| compound | space group | method | remark | Pugh's ductility index (B/G) | v_l [km/s] | transverse wave speed c_T [km/s] | v_m [km/s] | θ_D [K] | minimum lattice thermal conductivity [W/m·K] |
|---|---|---|---|---|---|---|---|---|---|
| V7Mo2 | C2/m | r2SCAN meta-GGA | metallic, and in good metals electrons carry most of the heat | 5.00 | 5.84 | 2.32 | 2.63 | 327 | 1.0 |
| Ba4Ag3In | Pmm2 | r2SCAN meta-GGA | metallic, and in good metals electrons carry most of the heat | 2.33 | 2.55 | 1.33 | 1.49 | 133 | 0.26 |
| Ca2MgIr2Sn3 | Cm | r2SCAN meta-GGA | metallic, and in good metals electrons carry most of the heat | 1.95 | 4.02 | 2.22 | 2.47 | 262 | 0.60 |
| Na2IrO3 | C2/m | r2SCAN meta-GGA | - | 1.99 | 5.06 | 2.78 | 3.09 | 411 | 1.2 |